compound; symmetry; case; functional; remark; result
gaseous Zr(OtBu)4; -; name: tetrakis(tert-butoxo)zirconium; B2GP-PLYP-D3(BJ)//ωB97X-D3(BJ); not checked against measurements; "ionization energy without geometry relaxation 9.03 eV; AIE 8.54 eV"
Ni5La2C3; P4/mbm, no. 127; DFT-r2SCAN optimised crystal structure; r2SCAN meta-GGA; -; average Fermi velocity 2.05 ×10⁵ m/s
rutile titanium(IV) oxide; P42/mnm, no. 136; titanium vacancy, charge -1, spin 1/2, about C1 symmetry, nucleus: O with 1 O at 1.30 Å and 1 Ti at 2.24 Å, part of the defect and with the most spin; DD-PBE0 on HSE06 geometries; "this charge is never the stable one; the state is in doubt"; "isotropic ¹⁷O hyperfine constant A_iso -37.5 MHz; oxygen-17 anisotropic hyperfine constant b, defined by A∥ = a + 2b -92.1 MHz; C_Q(¹⁷O) 15.3 MHz; Voronoi atomic spin population ρ 0.535 electrons"
amorphous InGaZnO4 of low density (5.53 g/cm³); -; "Zn atom (bonded to 4 O; 2.97 Å from the defect) at an O vacancy holding one H (charge -1; as H on metal; the missing O was bonded to 1 In, 1 Ga and 1 Zn; nearest metals Zn at 1.8 Å, In at 2.4 Å, Ga at 2.8 Å, In at 2.9 Å and Zn at 3.0 Å)"; HSE06 on r2SCAN geometries; "such values missed their lab check; a learned potential made the glass; metals trap two of the electrons, and in HSE06 such forms are almost never as stable as charge +1; includes a lasting rearrangement of the glass"; ⁶⁷Zn NMR quadrupolar coupling parameter C_Q 6.6 MHz
gaseous La(tBu)Cl2; -; name: (tert-butyl)dichlorolanthanum; binary-encounter-Bethe (BEB) theory on Hartree-Fock orbitals with an ωB97M-V threshold; "not checked against measurements; Hartree-Fock's electronic state may differ from DFT's"; "total electron ionization cross section at 50 eV 21.2 Å²; total electron ionization cross section at 70 eV 22.2 Å²; total electron ionization cross section at 100 eV 21.4 Å²; total electron ionization cross section at 200 eV 16.6 Å²; total electron ionization cross section at 500 eV 9.59 Å²; total electron ionization cross section at 1000 eV 5.77 Å²"
otherwise H-covered Si(001)-2×1; -; "band of the Si-H stretch of SiH bonded to Ge and two Si (one mode per cell) at the reacting site after the step Cl* + H* → HCl(g) (with one atom from each of two neighbouring top atoms that aren't dimerised (SiH-Cl and GeH-H); each site atom also has an outer H), 2.4 nm² cell"; r2SCAN+rVV10; the product may have lower forms; "harmonic wavenumber 2159 cm-1; 0→1 transition wavenumber (Morse oscillator estimate) 2078 cm-1; harmonic vibrational frequency upon H-to-D isotopic substitution 1553 cm-1"
gas-phase SiH2Cl2 activation by Ru(CO)4 through oxidative addition to yield Ru(SiH2Cl)Cl(CO)4; -; -; PBE0-D3(BJ)//ωB97X-D3(BJ); the same calculation in ωB97M-V missed its lab check on activation energies; enthalpy of activation at 298 K (singlet pathway, from separated reactants) -3.6 kJ/mol
oxygen vacancy (V_O) in amorphous gallium zinc oxide with Ga:Zn = 1:1; -; E_F at CBM, ½O2 as reference state, 162-atom structure no. 1; HSE06 (relaxed in HSE06); "a learned potential made the glass; not checked against measurements"; "formation energy at the most stable site in charge state +2 3.01 eV; formation energy at the most stable site in charge state 0 2.91 eV"
β-Si3N4(0001) surface with 6.0 NH2 and 6.0 NH groups per nm²; -; "C atom (in C10H14IrO4; bonded to O and 2 C; one of 4 alike) of the adsorbed product of the step N-H* + Ir(acac)3 → N-Ir(acac)2* + Hacac, θ = 0.67 nm⁻²"; r2SCAN on r2SCAN+rVV10 geometries; the product may have lower forms; "ground-state q_Bader(C) 0.74 e; highest minus lowest initial-state C 1s core-level shift (CLS) among like atoms 0.21 eV"
monolayer puckered GeS (free-standing) containing O_S; -; -; r2SCAN+rVV10+SOC; "an unsure charge correction; such values missed their lab check"; "double acceptor level (−/2−) above E_v 2.31 eV; double acceptor level (−/2−) below E_c -0.35 eV; vacuum-referenced (-1/-2) charge transition level -3.03 eV"
titanium disilicide; Fddd, no. 70; interstitial sulfur diffusion, in its equilibrium configuration S kicks out a host Si and occupies its site, along the fastest diffusion direction [001] (a shortest, c longest), S2 pressure of 1 bar, assuming a dilute solution and no compound formation; r2SCAN+rVV10 + harmonic transition-state theory on rescaled r2SCAN geometries and vibrations; not checked against measurements; "common logarithm of the permeability coefficient in atoms per metre per second at 100 °C -19.7; common logarithm of the permeability coefficient in atoms per metre per second at 400 °C -3.0; common logarithm of the permeability coefficient in atoms per metre per second at 800 °C 4.8"
bare Cu(111); -; "RuO4 adsorbed on a full inhibitor layer of methanethiol (bound by MeSH → CH3S* + ½ H2; 6.1 per nm²), less one molecule per cell,, 1.48 nm² cell"; optB88-vdW//r2SCAN+rVV10; "not checked against measurements; the inhibitors move aside, over an unknown barrier"; molecular adsorption energy (negative if bound) -2.39 eV
clean Ta(110); -; ordered monolayer of the thiol C2H6S (R-SH → RS* + ½ H2, R = ethyl), surface density 4.35 molecules per nm², 1 in each cell; rev-vdW-DF2; this kind of calculation missed its lab check; d_SAM (top uncoated-surface atom to top adsorbate atom, excl. H) 4.0 Å
(2×1) oxygen-covered W(110) surface at half-monolayer coverage in threefold sites; -; reaction MoO2Cl2 → MoO2Cl* + Cl* (dissociative adsorption), surface supercell of 1.13 nm²; RPBE//r2SCAN+rVV10; not checked against measurements; product energy referenced to the separated reactants, at the energetically preferred site found -0.49 eV
Hf0.5Zr0.5O2 (polar orthorhombic, No. 29) doped with La and W on 12.5% and 6.25% of the cation sites respectively; -; zero stress, single Hf13Zr13La4W2O64 SQS, single domain, axis 1 ∥ long axis, axis 3 ∥ P (fluorite reference); r2SCAN meta-GGA; not checked against measurements; "stiffness tensor element c11 195 GPa; stiffness tensor element c22 332 GPa; stiffness tensor element c33 312 GPa; stiffness tensor element c23 118 GPa; stiffness tensor element c13 51 GPa; stiffness tensor element c12 95 GPa"
monoclinic hafnium(IV) oxide; -; interstitial oxygen complexed with interstitial oxygen, net charge +1, oxygen site of coordination number 3, defect symmetry C1; RPBE at r2SCAN's lattice; -; "minimum O-O bond distance at the defect site 1.423 Å; bond length O-O (the 2nd shortest at the defect) 1.496 Å"